At the r2SCAN meta-GGA level, migration of the tin interstitial in TiC (Fm-3m, #225) (remark: not checked against measurements) shows a migration barrier in all three dimensions of 4.56 eV, a dissolution energy of Sn at the rate-limiting saddle point (reference: bulk tin) of 14.16 eV, an E_int − E_min, with E_int for the true interstitial and E_min for the lowest-energy form, on a host site of 3.05 eV and an interstitial migration energy Em along a path that never takes a substitutional site of 1.51 eV. According to r2SCAN meta-GGA, an ordered substitutional alloy with Ir occupying 1/16 of the Ru sites in Ru (P6_3/mmc, #194) (Ru15Ir (P-6m2), uncharged cell, stretched in the [0001] direction with all other strains free to relax) has a lateral strain ε_lat normal to the plane containing the load axis and [2-1-10] at 1% longitudinal tensile strain of -0.2 %, a lateral strain ε_lat normal to the plane containing the load axis and [2-1-10] at 2.5% longitudinal tensile strain of -0.5 %, a lateral strain ε_lat normal to the plane containing the load axis and [2-1-10] at 5% longitudinal tensile strain of -1.0 %, a lateral strain ε_lat normal to the plane containing the load axis and [2-1-10] at 7.5% longitudinal tensile strain of -1.3 %, a lateral strain ε_lat normal to the plane containing the load axis and [2-1-10] at 8.8% longitudinal tensile strain of -1.5 % and a lateral strain ε_lat normal to the plane containing the load axis and [2-1-10] at 10% longitudinal tensile strain of -1.7 %. At the RPBE//r2SCAN+rVV10 level, the reaction Al(CH3)3(g) → Al(CH3)2* + CH3* (dissociative adsorption; Al(CH3)2 goes to the In rest atom and CH3 to the In adatom) at an adatom and the nearest rest atom (bare In and bare In) on clean (2×2)-reconstructed InN(0001) with indium adatoms (lateral cell area of 1.30 nm²) (remark: r2SCAN+rVV10 missed its lab check on barriers) shows an Ea, largest rise from a local minimum to a saddle point of 0.52 eV, a reverse barrier from an intermediate of 0.18 eV and an overall reaction barrier, maximum energy rise from any state to a subsequent state of 0.58 eV. At the RPBE//rev-vdW-DF2 level, CN adsorbates on θ-CuAl2(101) with Al/Cu termination (lateral cell area: 1.41 nm²) (remark: not checked against measurements) shows a ΔEf per adsorbate at θ = 0.7 nm⁻² (ref. CH4(g), NH3(g), H2(g)) of 2.80 eV. According to optB88-vdW//rev-vdW-DF2, the reaction SiH3Cl* → SiH3* + Cl* on Si-terminated MnP-type RhSi(011) (axes b < a < c) precovered with 4.4 PF3 per nm² (lateral cell area: 1.58 nm²) (remark: the same calculation in rev-vdW-DF2 missed its lab check on clean surfaces' barriers; an adsorbed state may be short-lived) has an activation barrier relative to the adsorbed reactant of 1.41 eV. According to r2SCAN+rVV10, a Ti atom (in F3Ti; bonded to 3 F, and to 2 O of the surface) of the adsorbed product of the step O-H* + TiF4 → O-TiF3* + HF on anatase TiO2(001) hydroxylated to 4.7 terminal OH groups/nm² (areal coverage of 0.78 per square nanometer) (remark: the real surface's full reconstruction is left out; the product may have lower forms) has a minimum bond distance r_min(Ti–F) of 1.76 Å, a longest Ti–F bond length of 1.82 Å, a closest Ti–O contact distance to the surface of 1.81 Å, a maximum bond length r_max(Ti–O_surf) of 2.17 Å and a height relative to the topmost heavy atom of the surface before adsorption of 1.3 Å. According to HSE06 on r2SCAN geometries, an H atom (neighbours In at 1.79 Å (which has 5 O); nearest O at 2.86 and 2.91 Å) at interstitial H (charge -1; as H on metal; nearest metals In at 1.8 Å, Zn at 2.6 Å, In at 3.1 Å, Zn at 3.1 Å and Zn at 3.1 Å) in indium zinc oxide (amorphous, 1 In per 1 Zn) (remark: such values missed their lab check, which had only other elements; a learned potential made the glass; usually not the lowest form at this charge) has a ²H quadrupole coupling C_Q (eQV_zz/h) of 0.051 MHz and an asymmetry ηQ of the quadrupole coupling tensor of 0.03. According to DFT-LDA, the rock-salt phase of AlN containing 18.8 at.% Mg (cation basis) with a compensating N-site vacancy fraction of 6.25% (zero stress, one Al39Mg9N45 special quasirandom structure (SQS)) (remark: the same calculation in r2SCAN+rVV10 missed its lab check) has an energy above the wurtzite phase of 55.5 meV per formula unit. According to r2SCAN meta-GGA, an added Si atom in Ni2Al3 (P-3m1) (having taken the site of one Al, which it pushed off) (remark: not checked against measurements) has a formation energy above that of the most favorable Si site, at the Ni-rich extreme where the formation energy of a native defect falls to zero of 1.07 eV, a formation energy above that of the most favorable Si site, at the Al-rich extreme where the formation energy of a native defect falls to zero of 0.44 eV and a relative formation energy of Si (most stable site = 0) at chemical potentials midway between the two limits of 0.74 eV. According to rev-vdW-DF2, the band of the Ge-H stretch of GeH bonded to three Si (one mode per cell) at the reacting site before the step Cl* + H* → HCl(g) (at two neighbouring top atoms (Ge-Cl and Ge-H)) on otherwise H-covered Si(111) (1.2 nm² cell) (remark: not checked against measurements) has an absolute IR intensity A per cell (E-field perpendicular to the surface) of 15 km/mol. At the HSE06 hybrid DFT level, B on Mg's site next to Ti on Mg's site in MgO (Fm-3m) (charge +1, spin 1, about C1 symmetry) shows a total net spin on boron atoms of 0.01 electrons, a total net spin on magnesium atoms of 0.08 electrons, a total net spin on oxygen atoms of 0.25 electrons and a total net spin on titanium atoms of 1.66 electrons. According to RPBE ΔSCF on r2SCAN+rVV10 geometries, an F atom (bonded to C; F-C 1.35 Å; one of 2 alike) of intact adsorbed hexafluorobutadiene on bare Cu(111) (coverage 1.14 per nm²) (remark: not checked against measurements) has a ΔEB(F 1s) + Φ(adsorbate-free surface), relative to gaseous C4F6 F bonded to C at 1.35 Å of -2.33 eV. According to ωB97X-D3(BJ), the abstraction reaction Ta(CH3)3Cl2 + CH3 → Ta(CH3)3Cl + CH3Cl in the gas phase has a Hirshfeld charge of Ta in the first product of 0.62 e, a length of the newly formed C–Cl bond in the second product of 1.77 Å, a C-Cl Mayer BO (bond formed, product 2) of 0.97 and a Hirshfeld charge at the C center of the second product of -0.08 e. At the HSE06 ΔSCF level, a Si atom (bonded to 3 O at 1.62 to 1.63 Å and 1 Si at 2.35 Å; 1.3 Å from the defect's centre; 5.1 Å into the amorphous SiO2 from the interface) at an O vacancy (charge 0; 4.4 Å into the amorphous SiO2 from the interface) in a stack of SiO2/4H-SiC(11-20) stack (remark: atoms' shifts narrowly missed their lab check; one small model of the interface; the frozen core made Si's shifts 12% too large in test molecules) shows a Si 2p binding energy shift with respect to the same atom without the defect of -0.49 eV. According to rev-vdW-DF2, the band of the O-H stretch of weakly hydrogen-bonded OH bonded to Si (the lower in wavenumber of 2 such; one mode per cell) at the reacting site before the step O-H* + InMe3 → O-InMe2* + CH4 on α-cristobalite SiO2(101) with 4.9 single silanols per nm² (1.6 nm² cell) (remark: not checked against measurements) has an absolute IR intensity A per cell (E-field perpendicular to the surface) of 17 km/mol. According to LAK on r2SCAN geometries, an O atom (bonded to 2 In and 1 Ga; 2.98 Å from the defect) at interstitial H (charge -1; as H on metal; nearest metals In at 1.9 Å, In at 1.9 Å, Ga at 2.3 Å, In at 3.2 Å and Ga at 3.3 Å) in indium gallium oxide (amorphous, 2 In per 1 Ga) (remark: such values missed their lab check; a learned potential made the glass; usually not the lowest form at this charge) has a ¹⁷O quadrupolar coupling constant C_Q of 4.48 MHz. At the LAK on r2SCAN geometries level, an O atom (bonded to 4 In; 2.77 Å from the defect) at an O vacancy holding two H (charge 0; as two H on metals; the missing O was bonded to 2 In and 1 Ga; nearest metals In at 1.8 Å, In at 2.1 Å, Ga at 2.9 Å, In at 3.2 Å and In at 3.5 Å) in In-Ga-Zn oxide (amorphous, 10:1:1 metal atomic ratio) (remark: such values missed their lab check; a learned potential made the glass) shows a ¹⁷O quadrupolar coupling constant C_Q of -2.36 MHz. At the rev-vdW-DF2 level, solid In2(C7H16NO2)2(Me)4 (C7H16NO2 has SMILES COCCNCC(C)(C)[O-]) (molecular crystal, space group P-1, 2 formula units per primitive cell, hypothetical packing copied from the Al analogue) shows a volumetric mass density of 1.532 g/cm3. According to HISS, a defect pair of fluorine at the nitrogen position and germanium at the gallium position in wurtzite GaN (net magnetization 0 μB (q = +3), 1 μB (q = +2)) (remark: one charge is never the lowest (negative U); the pair isn't bound at some charges; one vibration describes it poorly; from an extrapolated curve; such values missed their lab check) has a Huang–Rhys factor for lattice relaxation after the charge-state change +3 → +2, evaluated in charge state +2 of 59. According to PBEsol + Kubo-Greenwood, randomly placed Al atoms on Co sites in CoAl (Pm-3m) (11.8 per 100 lattice sites, or 24% of the Co sites, begun with parallel moments, atoms at rest, averaged over directions) (remark: functionals differ widely on it) has a residual resistivity ρ_↑ of the spin channel parallel to the initial magnetic moments of 130 μΩ·cm and a spin-resolved residual resistivity for spin opposite to the starting magnetization of 330 μΩ·cm. According to DFT (PBEsol), Ti2AlN (P6_3/mmc, #194) (MAX-phase structure under uniaxial tensile stress along [10-10], lateral and shear stresses relaxed to zero) (remark: not checked against measurements) has an ε_eng at peak tensile stress of 22.5 %. According to HSE06 hybrid DFT, a defect pair of a substitutional tin impurity and a single vacancy in cubic diamond (C) (charge +1, spin 1/2, about C2h symmetry, nucleus: C with 3 C at 1.51 Å and 1 Sn at 2.09 Å, with the most spin, mean of 2 alike) has a smallest-magnitude principal value of the ¹³C hyperfine tensor of 46.6 MHz, an intermediate-magnitude principal value of the ¹³C hyperfine tensor of 47.1 MHz, a largest-magnitude principal component of the carbon-13 HFC tensor of 133 MHz and a core spin-polarisation contribution to the ¹³C Fermi contact term of -33.2 MHz. At the BEEF-vdW + harmonic transition-state theory on rescaled rev-vdW-DF2 geometries and vibrations level, near-surface H out-diffusion in Mo(100) (most weakly bound H of a 15.1 atoms/nm² adlayer (12 per cell), others left on the surface, from its most stable site ≤2.15 Å deep to the most stable surface site, no tunneling) (remark: not checked against measurements) shows a common logarithm of the first-order rate constant (s⁻¹) at 200 °C of 11.6, a common logarithm of the first-order rate constant (s⁻¹) at 300 °C of 11.9 and a common logarithm of the first-order rate constant (s⁻¹) at 400 °C of 12.1. According to r2SCAN meta-GGA, an O atom (bonded to 3 In and 1 Ga; 3.12 Å from the defect) at interstitial H (charge -1; as H on metal; nearest metals Ga at 1.7 Å, In at 1.9 Å, Ga at 3.0 Å, Ga at 3.3 Å and In at 3.3 Å) in indium gallium oxide (amorphous, 1 In per 2 Ga) (remark: such values missed their lab check; a learned potential made the glass; usually not the lowest form at this charge) has a ¹⁷O quadrupolar coupling constant C_Q of -2.97 MHz and an asymmetry ηQ of the quadrupole coupling tensor of 0.16.